DFT results

Ir (Fm-3m), osmium replacing iridium at the 60-degree (1/2)⟨110⟩ dislocation, 1/2⟨110⟩(111) slip system, dislocation line along ⟨110⟩, one defect every 8.1 Å along the dislocation by DFT-PBEsol -> distance from Os to its nearest atom (at the core) 2.6 Å, Löwdin charge of Os (at the core) 0.19 e, distance of its best site from the core's centre 5.6 Å, excess Voronoi volume of its best site in the clean core -3.2 %
Cu (Fm-3m), substitutional Os on the Cu site at the 1/2⟨110⟩ edge dislocation, 1/2⟨110⟩(111) slip system, dislocation line along ⟨112⟩, one defect every 8.7 Å along the dislocation by DFT-PBEsol -> distance from Os to its nearest atom (in the bulk) 2.55 Å, Löwdin charge of Os (in the bulk) -0.56 e